With HISS, we obtain for an O vacancy near an interface of the HfO2/SiO2/Si(001) stack (0.1 Å into the amorphous SiO2 from interface 2, the first interface of SiO2 with HfO2, at a site bonded to 2 Hf + 1 Si) (remark: one site in one model; shallow levels aren't counted) a stable charge with the Fermi level at the VBM of Si of 2 e and a stable charge with the Fermi level at the CBM of Si of 0.00 e.
With transition-state theory on r²SCAN+rVV10, we obtain for one H2O molecule in amorphous SiO_x (x = 1.75) in a supercell of composition Si40O70 (at one cell's bottleneck, in a ring of 7 Si and 6 O atoms, centred 1.98 Å from the nearest atom of the undisturbed glass, closest contact H to O 1.80 Å) (remark: not checked against measurements; the glass is a bond-switching model; may hold only below about 10^3 Pa; uncertain by an order of magnitude or more; a real film may be far more permeable) a log10 of the permeability in mol/(m s Pa) (that cell's, dilute gas, 25 °C) of -22.5.
Calculations on cubic rocksalt (B1) GaN doped with silicon on 6.25% of the cation sites, charge-balanced by vacancies on 2.08% of the cation sites (stress-free, one quasi-random Ga44Si3N48 cell) with r²SCAN+rVV10 yield an effective coordination number of Ga of 5.9, a mean bond length of Ga of 2.096 Å, an effective coordination number of Si of 5.9, a mean bond length of Si of 1.942 Å, an effective coordination number of N of 5.7 and a mean bond length of N of 2.082 Å.
With LAK on r²SCAN geometries, we obtain for an In atom (neighbours O at 2.11, 2.16, 2.19, 2.19, 2.20 and 2.27 Å; nearest metal Ga at 3.12 Å; 2.08 Å from the defect) at an O vacancy (charge +2; the missing O was bonded to 2 In and 2 Ga; nearest metals In at 2.1 Å, Ga at 2.4 Å, Ga at 2.5 Å, In at 2.5 Å and Ga at 3.6 Å) in amorphous In-Ga oxide (In:Ga = 1:2) (remark: such values missed their lab check, which had only other elements; a learned potential made the glass) a quadrupole coupling C_Q of ¹¹⁵In of 124 MHz and a field-gradient asymmetry η of 0.85.